First-principles data

Q: What does DFT (r2SCAN) give for InBSb2 (space group No. 115)?
A: The volume is 25.8 Å³/atom.

Task: estimate the hybrid DFT (HSE06) result for YRhAuCd (space group No. 47).
Answer: volume 19.4 Å³/atom

Q: What does MS-PBEl give for ScRh3B2 (space group No. 191)?
A: The volume is 12.6 Å³/atom.

Task: estimate the PET-MAD-S 1.6 (machine-learned potential) result for AgGa2SbSe2 (space group No. 119).
Answer: volume 26.5 Å³/atom

Task: estimate the MACE-MPA-0 (machine-learned potential) result for CoNiAg4 (space group P4/mmm).
Answer: volume 15.7 Å³/atom

Task: estimate the SG4 result for AlB3P3As (space group No. 6).
Answer: volume 14.0 Å³/atom

Task: estimate the DFT (PBEsol) result for TiNb2GaC3 (space group No. 160).
Answer: volume 11.9 Å³/atom

Task: estimate the DFT (PBEsol) result for Cd2SSe (space group No. 26).
Answer: volume 26.4 Å³/atom

Task: estimate the PET-MAD-S 1.6 (machine-learned potential) result for Mg5Ga (space group No. 155).
Answer: volume 21.3 Å³/atom

Task: estimate the EAM (force field) result for Pd3Au (space group No. 139) (at 2 GPa).
Answer: volume 15.1 Å³/atom

Task: estimate the DFT (PBEsol) result for GaB2Sb3 (space group Imm2).
Answer: volume 20.9 Å³/atom

Task: estimate the MACE-MPA-0 (machine-learned potential) result for CuBi3O6 (space group No. 10).
Answer: volume 15.2 Å³/atom

Task: estimate the DFT (PBEsol) result for Zn3S2Te (space group No. 119) (-0.5% uniaxial strain along [001]).
Answer: volume 21.9 Å³/atom

Task: estimate the DFT (r2SCAN) result for W3Zn2CdGa6 (space group No. 69).
Answer: volume 15.1 Å³/atom

Q: What does DFT (r2SCAN) give for Sc2Rh2Zn (space group No. 71)?
A: The volume is 17.3 Å³/atom.

Q: What does DFT (PBEsol) give for CdZn3Se4 (space group No. 215)?
A: The volume is 23.8 Å³/atom.